DFT results

1. a-Al$_2$O$_3$ (7.2 OH/nm²), reaction OH* + ethanedithiol → C2H5S2* + H2O (ethanedithiol = 1,2-ethanedithiol), simulation cell cross-section 1.11 nm²: r2SCAN+rVV10 (remark: one patch of a glass that a learned potential made; the slab has a lower form) length of the new Al-S bond in the product 2.24 Å